First-principles data

Within RPBE//rev-vdW-DF2, CN/t-WSi2(112), Si-terminated surface (supercell area of 1.24 nm²) (remark: not checked against measurements; the surface itself rearranges; may be far too high, as forms that rebuild the surface were set aside) is found to have a mean formation energy per adsorbate (11.3 per nm², against CH4(g), NH3(g) and H2(g)) of 3.30 eV and a mean formation energy per adsorbate (12.9 per nm², against CH4(g), NH3(g) and H2(g)) of 3.32 eV.
Within r2SCAN+rVV10//rev-vdW-DF2, Cl adatom overlayer on Rh(111) (supercell area of 1.01 nm²) (remark: the slab's lower magnetic state isn't used) is found to have a mean formation energy per adsorbate (1.0 per nm², against Cl2(g)) of -2.50 eV, a mean formation energy per adsorbate (3.0 per nm², against Cl2(g)) of -2.49 eV, a mean formation energy per adsorbate (4.0 per nm², against Cl2(g)) of -2.48 eV, a mean formation energy per adsorbate (6.0 per nm², against Cl2(g)) of -2.35 eV, a mean formation energy per adsorbate (7.0 per nm², against Cl2(g)) of -2.27 eV and a mean formation energy per adsorbate (7.9 per nm², against Cl2(g)) of -2.15 eV.
δ-Ni2Si(100) slab (cell axes b < a < c) with Ni termination and a CH3C adsorbate layer (supercell area of 1.05 nm²) was studied in rev-vdW-DF2 (remark: not checked against measurements; lies above a mixture of thinner and denser layers in rev-vdW-DF2), where its mean formation energy per adsorbate (3.8 per nm², against CH4(g) and H2(g)) equals 2.34 eV and its mean formation energy per adsorbate (6.7 per nm², against CH4(g) and H2(g)) equals 2.41 eV.
N(CH3)2 adsorbed on W(110) (supercell area of 1.14 nm²) was studied in r2SCAN+rVV10//rev-vdW-DF2 (remark: a forced packing, past saturation), where its mean formation energy per adsorbate (6.1 per nm², against CH4(g), NH3(g) and H2(g)) equals 1.40 eV and its mean formation energy per adsorbate (7.0 per nm², against CH4(g), NH3(g) and H2(g)) equals 2.04 eV.
Within RPBE//rev-vdW-DF2, an adlayer of OH on Si-terminated TaSi2(10-12) (1.53 nm² cell) (remark: not checked against measurements) is found to have a mean formation energy per adsorbate (0.7 per nm², against H2O(g) and H2(g)) of -0.73 eV and a mean formation energy per adsorbate (2.0 per nm², against H2O(g) and H2(g)) of -0.74 eV.
Within r2SCAN+rVV10//rev-vdW-DF2, CH3O adsorbed on Pt(111) (supercell area of 1.29 nm²) is found to have a mean formation energy per adsorbate (0.8 per nm², against CH4(g), H2O(g) and H2(g)) of 1.42 eV, a mean formation energy per adsorbate (3.1 per nm², against CH4(g), H2O(g) and H2(g)) of 1.54 eV, a mean formation energy per adsorbate (4.7 per nm², against CH4(g), H2O(g) and H2(g)) of 1.54 eV, a mean formation energy per adsorbate (6.2 per nm², against CH4(g), H2O(g) and H2(g)) of 1.58 eV, a mean formation energy per adsorbate (7.8 per nm², against CH4(g), H2O(g) and H2(g)) of 1.63 eV and a mean formation energy per adsorbate (8.6 per nm², against CH4(g), H2O(g) and H2(g)) of 1.73 eV.
an adlayer of CHC on Si-terminated Mo3Si(110) (1.35 nm² cell) was studied in rev-vdW-DF2 (remark: not checked against measurements; the surface itself rearranges; at best metastable in rev-vdW-DF2; a forced packing, past saturation), where its mean formation energy per adsorbate (12.6 per nm², against CH4(g) and H2(g)) equals 3.61 eV and its mean formation energy per adsorbate (13.3 per nm², against CH4(g) and H2(g)) equals 4.10 eV.
an adlayer of RuCp on Ru(0001) (supercell area of 1.59 nm²) was studied in rev-vdW-DF2 (remark: not checked against measurements; a forced packing, past saturation), where its mean formation energy per adsorbate (5.0 per nm², against Ru(s), CH4(g) and H2(g)) equals 5.81 eV.